Calculations on the band of the O-H stretch of hydrogen-bonded OH bonded to Hf and Si (one mode per cell) at the reacting site before the step O-HfCl3* + H2S → O-HfCl2(SH)* + HCl (earlier: HfCl4 binds at O-H and loses Cl as HCl) on alpha-cristobalite SiO2 (101) surface carrying 4.9 × 10¹⁴ single silanols/cm² (in-plane cell area of 1.6 nm²) with GGA-PBEsol (remark: such values missed their lab check in r2SCAN+rVV10) yield a band position (harmonic approximation) of 3267 cm⁻¹. With B2GP-PLYP-D3(BJ)//ωB97X-D3(BJ), we obtain for the reaction ClNO(g) + e⁻ → NO⁺(g) + Cl(g) + 2e⁻ (remark: not checked against measurements) a thermochemical reaction threshold ΔE(0 K) of 10.81 eV. Calculations on the reactant complex of the gas-phase ligand exchange Cu(acac)2 + BH3 → CuH(acac) + BH2OC(CH3)(CHC(CH3)(O)) (doublet; acac: acetylacetonate) with PBE0-D3(BJ)//ωB97X-D3(BJ) (remark: not checked against measurements) yield a H_rel (298 K, separated reactants as zero) of -87.8 kJ mol⁻¹. With HSE, we obtain for 1T-HfSe2 (monolayer, free-standing), defect: Sb adatom (remark: such sites, shapes and spins missed their lab check) a z(Sb) − z(outer atomic plane), charge state q = +1 of 1.62 Å, a Bader charge of the Sb atom in charge state +1 of 0.54 e, a total spin moment, charge state 0 of 1 μB, a minimum Sb–Se distance for defect charge 0 of 2.56 Å, a z(Sb) − z(outer atomic plane), charge state q = 0 of 1.77 Å and a Bader charge of the Sb atom in charge state 0 of 0.25 e. Calculations on OH⁻-mediated Hf–O bond scission in the HfO2 model cluster Hf(OH)2F-OHf(OH)3 in water (extra explicit H2O: 3, etchant: 1 mol/L, reaction type: hydrolysis) with ωB97M-V/SMD//B3LYP-D4 (remark: this method missed its lab check; the metal has fewer neighbors than in many solids, so may react far more easily than its film; the metal may hold too few waters; ωB97M-V's barriers on metals are below measured ones; forms with a further bridge, which can be much lower, were left out) yield a gas-phase electronic component of the free-energy barrier at 25 °C of 59.2 kJ mol⁻¹, an implicit solvation contribution to the free energy barrier at 25 °C of -5.7 kJ mol⁻¹, a ΔZPE term of the free-energy barrier ΔG‡ at 25 °C of 1.8 kJ mol⁻¹, a ΔH_therm contribution to ΔG‡(25 °C) of -2.5 kJ mol⁻¹ and a -TΔS term in the Gibbs free energy barrier at 25 °C of 3.9 kJ mol⁻¹. Calculations on gaseous 4-ClC6H4NH2 (name: 4-chloroaniline) with ωB97M-V without VV10//ωB97X-D3(BJ) yield a net dipole moment of 3.20 D and a static isotropic electronic polarizability α_iso of 14.4 Å³. With ωB97X-D3(BJ), we obtain for gaseous AsCl2(OEt)⁺ (doublet, cation of: dichloro(ethoxy)arsine) (remark: the ion is at best metastable) a smallest arsenic–chlorine internuclear separation (central atom to ligand) of 2.074 Å, a maximum As–Cl distance (central atom to ligand) of 2.092 Å, a r(As-O) of 1.701 Å, a Cl–As–Cl valence angle of 110 °, a smallest angle between As–Cl and As–O bonds at the same As atom of 104 ° and a largest Cl–As–O bond angle of 110 °. Calculations on the gas-phase reaction GeH3(iBu) → GeH2 + isobutane with CCSD(T)//PBE0-D3(BJ) (remark: the same calculation in ωB97M-V missed its lab check) yield an enthalpy of activation at 298 K (one step) of 238.0 kJ mol⁻¹.